When MgN2Si (No. 160) is calculated with MACE-MPA-0 (machine-learned potential), the c44 is 37.77 GPa.
When MgPb3Se4 (No. 166) is calculated with PET-MAD-S 1.6 (machine-learned potential), the c44 is 35.47 GPa, the Poisson's ratio (Hill) is 0.296, the longitudinal wave velocity of the polycrystalline aggregate is 3.379 km s⁻¹, the transverse wave speed c_T in a polycrystalline solid is 1.818 km s⁻¹ and the θ_D^el is 200.9 K.
When BaZn2CTe (P3m1) is calculated with PET-MAD-S 1.6 (machine-learned potential), the c44 is 33.82 GPa, the Poisson's ratio (Hill) is 0.289, the longitudinal wave velocity of the polycrystalline aggregate is 3.905 km s⁻¹, the transverse wave speed c_T in a polycrystalline solid is 2.127 km s⁻¹ and the θ_D^el is 251.4 K.
We ran SevenNet-l3i5 (machine-learned potential) on IrNiCu2 (P4mm) and found that its c44 is 84.78 GPa, its Poisson's ratio (Hill) is 0.331, its longitudinal wave velocity of the polycrystalline aggregate is 4.229 km s⁻¹, its transverse wave speed c_T in a polycrystalline solid is 2.128 km s⁻¹ and its θ_D^el is 305.9 K.